Simulation summary

cubic Pd2Cm2O7 [Fd-3m, no. 227] was studied in r²SCAN, where its volume equals 13 Å³/atom.
Within r²SCAN, orthorhombic Sc3ZnC4 [Immm, no. 71] is found to have a mean interband ε2 from 800 to 2500 nm of 24.